Calculated properties

At the OFR2 level, Pt$_2$NiZn [I4/mmm] (ferromagnetic (110) planes stacked antiferromagnetically) shows a theoretical bandgap of 0.0 eV.